Calculated properties

Formula, Symmetry, Method, Energy of formation [eV/atom]
Ba4P2FBr, P2/m, r²SCAN, -2.02
Hf3Al4B2, R32, PBEsol, -0.23
tetragonal intermetallic SrCa2Au3, P4/mmm, r²SCAN, -0.80
orthorhombic niobium titanium carbide Nb2TiC3, Immm, r²SCAN, -0.84
MgPt2Zn3, P6/mmm, mBEEF, -0.54
orthorhombic ordered BeTe0.75Se0.25, Amm2, PET-OMAD-S (machine-learned potential), -0.38
monoclinic ordered Cd0.6Zn0.4Se0.8Te0.2, Cm, MACE-MPA-0 (machine-learned potential), -0.62
orthorhombic Ag3SeF2, Immm, PBEsol, -0.66